DFT results

Task: estimate the ωB97M(2)//PBE0-D3(BJ) result for the gas-phase reaction BBr2 → BBr + Br (remark: not checked against measurements).
Answer: bond dissociation enthalpy at 298 K 271.0 kJ/mol

Task: estimate the PBE0-D3(BJ) result for the gas-phase reaction GeCl2(SMe2) → GeCl2 + Me2S (remark: not checked against measurements).
Answer: bond dissociation enthalpy at 298 K 85.9 kJ/mol and reaction entropy at 298 K and 1 bar 153 J/(mol K)

Q: What does ωB97M-V//PBE0-D3(BJ) give for the gas-phase reaction CuCp(NMe3) → CuCp + NMe3 (remark: this method missed its lab check; unsure, as CCSD(T) disagrees)?
A: The bond dissociation enthalpy at 298 K is 145.5 kJ/mol, the Gibbs energy of reaction at 298 K and 1 bar is 105 kJ/mol, the Gibbs energy of reaction at 500 K and 1 bar is 75 kJ/mol and the Gibbs energy of reaction at 700 K and 1 bar is 45 kJ/mol.

Task: estimate the CCSD(T)//PBE0-D3(BJ) result for the gas-phase reaction AsMe2(NEt2) → AsMe2 + NEt2 (remark: not checked against measurements).
Answer: bond dissociation enthalpy at 298 K 238.3 kJ/mol

Q: What does r²SCAN-D4//PBE0-D3(BJ) give for the gas-phase reaction ZnEt2(NCMe) → ZnEt2 + MeCN (NCMe: acetonitrile) (remark: not checked against measurements; a ligand is only loosely held)?
A: The bond dissociation enthalpy at 298 K is 18.4 kJ/mol.

Q: What does r²SCAN-D4//PBE0-D3(BJ) give for the gas-phase reaction GeMe2 → GeMe + Me (remark: a structure keeps a stray imaginary mode)?
A: The bond dissociation enthalpy at 298 K is 248.3 kJ/mol.

Task: estimate the r²SCAN-D4//PBE0-D3(BJ) result for the gas-phase reaction HfEtCl3 → HfCl3 + Et (remark: not checked against measurements).
Answer: bond dissociation enthalpy at 298 K 282.6 kJ/mol

Task: estimate the CCSD(T)//PBE0-D3(BJ) result for the gas-phase reaction TeMe(SiMe3) → TeMe + SiMe3 (remark: spin-orbit coupling is treated only roughly).
Answer: bond dissociation enthalpy at 298 K 278.5 kJ/mol